a regular C-C bond near the interface of SiO2 on the polar faces of 4H-SiC (model 4), 1.1 Å into the 4H-SiC from interface 1, the Si face, (0001), of 4H-SiC against SiO2, total charge 0, reaction: C-C + H2S → C-SH + H-C / HSE06 (remark: one path at one site in one model; an end point may not be fully relaxed; the path dips below its end; not checked against measurements) / energy of the reaction-path end point relative to the neutral site and H<sub>2</sub>S at infinite separation 3.07 eV